Simulation summary

At the r2SCAN level, the (10-13) surface of La4TeS3 in P63/mmc shows a surface energy of 0.9 J/m². According to r2SCAN, the (11$\bar{2}$2) surface plane of Ge$_3$Hf$_5$ in P6$_3$/mcm has a surface energy of 1.9 J/m². According to r2SCAN, the (110) surface of Cu2CdGeTe2S2 in Pmn21 has a surface energy of 0.2 J/m². According to r2SCAN, the (10$\bar{2}$) surface plane of AsSb$_3$Te$_6$ in P2$_1$/m has a surface energy of 0.1 J/m². At the r2SCAN level, the (103) surface of ScCu2 in I4/mmm shows a surface energy of 1.8 J/m². According to r2SCAN, the (11$\bar{1}$) surface plane of LuO$_{48}$Pb$_{16}$Sb$_8$Tm$_7$ in C2 has a surface energy of 0.8 J/m². At the r2SCAN level, the (130) surface plane of GaNi$_9$Y$_2$ in Cmmm shows a surface energy of 2.1 J/m². According to r2SCAN, the (001) surface plane of H$_6$HfRu$_2$Zr in Amm2 has a surface energy of 0.8 J/m². According to r2SCAN, the (10$\bar{1}$1) surface plane of PdS$_{32}$Ti$_{15}$ in R3m (remark: may be polar) has a surface energy of 0.5 J/m². At the r2SCAN level, the (201) surface of PbMg15Te8S8 in C2 shows a surface energy of 0.5 J/m². According to r2SCAN, the (211) surface plane of beta1-AlCu$_3$ has a surface energy of 1.6 J/m². According to r2SCAN, the (110) surface of La4Rh3Au in Pmm2 has a surface energy of 0.8 J/m². According to r2SCAN, the (201) surface of SrNb2O6 in Pnma has a surface energy of 0.8 J/m². According to r2SCAN, the (111) surface of YNbN2 in Pnma has a surface energy of 1.7 J/m². According to r2SCAN, the (331) facet of ZnNi4U in F-43m has a surface energy of 2.0 J/m². At the r2SCAN level, the (021) surface of CeFe2Al10 in Cmcm shows a surface energy of 1.4 J/m². At the r2SCAN level, the (10-11) surface of HfZr2 in P6/mmm shows a surface energy of 1.9 J/m². According to r2SCAN+rVV10, the (110) surface of La5RuTe4 in I4/m has a surface energy of 0.7 J/m². According to r2SCAN+rVV10, the (010) surface plane of Hf$_3$OZn in Cmcm has a surface energy of 1.9 J/m². According to r2SCAN, the (102) surface plane of Au$_5$InSi in P4/mmm (remark: perhaps lowered by a distortion) has a surface energy of 0.7 J/m². According to r2SCAN, the (0001) surface plane of MgO$_3$Sn$_2$ in R$\bar{3}$ has a surface energy of 0.0 J/m². According to r2SCAN, the (11$\bar{2}$1) surface plane of Ca$_3$La$_2$S$_{12}$Zr$_3$ in P$\bar{6}$2m has a surface energy of 0.7 J/m². At the r2SCAN+rVV10 level, the (130) surface plane of ClGeI$_2$ in C2/m shows a surface energy of 0.1 J/m². According to r2SCAN, the (010) surface of AgPTe in Pnma has a surface energy of 0.2 J/m².